First-principles data

r2SCAN run on lanthanum tungsten oxide (LaWO4) [C2/c] finished: mean distance from La to its 8 nearest neighbours = 2.504 Å
r2SCAN run on TiS2 [I41/amd], Re substituting for Ti, 1 in 8 (remark: doubtful: the moment doesn't fit the electron count, so bands are partly filled on this k-mesh) finished: net spin moment of the cell = 2.222 μB, largest spin moment on one atom = 1.309 μB
rev-vdW-DF2 run on Ru2Al3 intermetallic [I4/mmm], Ti(Al) (next to 6 Al and 8 Ru), 1 out of 15 finished: density of states within about 0.4 eV of the Fermi level = 0.330 states/eV per atom
WC run on Hf3TiC2N2 [P4/mmm], neutral N(C) (next to 6 Hf), supercell size: 32 atoms finished: density of states within about 0.4 eV of the Fermi level = 0.303 states/eV per atom
HSE06 run on lead tin sulfide (Pb5SnS6) [C2/m], (010) slab, thickness t = 18.7 Å finished: calculated smallest direct gap = 0.395 eV
HSEsol run on titanium selenide (Ti5Se4) [I4/m], (001) slab, thickness t = 3.4 Å (remark: doubtful: the gap is so narrow that the bands may be crossed or inverted) finished: calculated band gap = 0.1 eV
optB88-vdW run on Mg3Y3IrAgCu [P3], neutral C(i), pure-element reservoirs, 27-atom supercell (remark: doubtful: it includes the strain energy of another functional's geometry) finished: formation energy = 0.3 eV
r2SCAN run on infinite-layer barium cuprate, neutral Va(Ba), supercell size: 32 atoms finished: density of states within about 0.4 eV of the Fermi level = 0.480 states/eV per atom
PBEsol run on Bi2InS4Cl [C2/m], (010) surface, 5.8 Å film finished: electron affinity = 4.4 eV
MACE-MPA-0 (machine-learned potential) run on ScTiCo2 [Fm-3m] (remark: without LO-TO splitting) finished: highest zone-center phonon frequency = 266 cm⁻¹
HSE06 run on zirconium boride (Zr2B) [R3m], (11-20) slab, thickness t = 6.3 Å (remark: doubtful: the cells may differ in a second way, such as a distortion that only some of them made, so their differences needn't come from the stated change) finished: work function = 3.2 eV
PET-MAD-S 1.6 (machine-learned potential) run on Nb3AgHg intermetallic [Fmm2] finished: shear modulus (Hill average) = 39.49 GPa, Young's modulus (Hill average) = 107.4 GPa, energy of mixing from Nb3Ag2 and Nb3Hg2 in the I4/mmm structure = -22.65 meV/atom, Poisson's ratio (Hill average) = 0.360, longitudinal speed of sound in a polycrystal = 4.125 km/s, transverse speed of sound in a polycrystal = 1.931 km/s
mTASK run on ilmenite-type zinc metagermanate [R-3], Pd(Zn), 1 out of 8 finished: net spin moment of the cell = 2 μB, largest spin moment on one atom = 1.408 μB
HSE06 run on cesium tantalum bromide (Cs2TaBr6) [Fm-3m] finished: calculated band gap = 0.0 eV
BLYP+U run on fergusonite lutetium niobate [C2/c], Mn(Nb), doped with 25% manganese finished: calculated widest gap near the Fermi level = 1.880 eV, calculated gap between filled and empty levels = 1.880 eV
HSE06 run on cerium nickel silicide (CeNi2Si2) [I4/mmm], neutral Va(Si), supercell size: 25 atoms finished: density of states within about 0.4 eV of the Fermi level = 0.585 states/eV per atom
HSE06 run on Bi5SbS3Te6, As(Te) (site 2 of 6) in a sheet, 1 out of 12 finished: calculated widest gap near the Fermi level = 1.026 eV, calculated gap between filled and empty levels = 0.000 eV
PBEsol+DMFT run on titanium phosphide (TiP4) [Cmmm] finished: largest lasting moment of a d shell in the paramagnet = 0.197 μB, largest instantaneous moment of a d shell = 1.624 μB, mass enhancement of the quasiparticles = 1.148
r2SCAN run on zirconium antimonide (Zr2Sb) [I4/mmm], (100) slab, thickness t = 8.2 Å finished: surface energy = 1.6 J/m²
HSE06 run on YZr5Zn6 [Immm], (001) surface, 7.1 Å film finished: work function = 4.1 eV
r2SCAN run on La3NiSn intermetallic [P6_3/mmc] finished: volume = 29 Å³ per atom
optPBE-vdW run on In3GaAl4N8 [Cm], neutral Al vacancy (site 3 of 4), 32-atom cell (remark: doubtful: the moment doesn't fit the electron count, so bands are partly filled on this k-mesh) finished: net spin moment of the cell = 2.617 μB, largest spin moment on one atom = 0.459 μB
SevenNet-0 (machine-learned potential) run on CaC6 [R-3m], Zr substituting for Ca, 1 in 8 finished: substitution energy = 1.7 eV
r²SCAN+rVV10 run on tantalum nickel silicide (TaNiSi) [R-3m], (11-20) slab, thickness t = 7.7 Å finished: density of states within about 0.2 eV of the Fermi level = 0.709 states/eV per atom
PBEsol run on auricupride (AuCu3), Zr(Au), 1 out of 8 finished: density of states within about 0.4 eV of the Fermi level = 0.350 states/eV per atom
GAM run on magnesium hexafluorostannate [P4/mmm] finished: volume = 17 Å³ per atom
rVV10 run on Ta3WS7Se [Cm], Cl(S) (site 2 of 7), 1 out of 21 finished: substitution energy = -0.6 eV
BEEF-vdW run on GaAlB2P4(010) [Cm], thickness t = 8.7 Å finished: calculated smallest direct gap = 1.006 eV
LDA run on CsZnInCl6 [P312] finished: mean electron effective mass = 0.61 electron masses
r2SCAN run on strontium tin selenide (SrSn2Se3) [P-3m1] finished: lattice constant a = 4.337 Å, lattice constant c = 10.63 Å
vdW-DF run on ordered Ba0.75Sr0.25(100) [C2/m], thickness t = 6.1 Å (remark: doubtful: it includes the strain energy of another functional's geometry) finished: surface energy = 0.5 J/m²
r2SCAN run on Fe5Ni6Ge, (001) film, about 10 Å thick (on the ordered crystal's own axes), with Mn for the outermost Fe finished: net magnetic moment = 1.7 μB per atom